Computed values

According to r2SCAN meta-GGA, Bi_Se in Cu3SbSe4 in P-43m (substituted fraction x = 1/16) has a unit-cell parameter a of 5.692 Å, a mean dopant-site bond length (CN = 4) of 2.710 Å and a change in average atomic volume of 1.786 %. At the DFT (PBEsol) level, Al2IrMn2PtRh2 in P-4m2 shows a unit-cell parameter a of 4.246 Å, a unit-cell parameter c of 6.018 Å, a theoretical density of 11.59 g/cm3, an average nearest-neighbor distance of 2.591 Å and a mean bond length at the Al site for 14-fold coordination of 2.775 Å.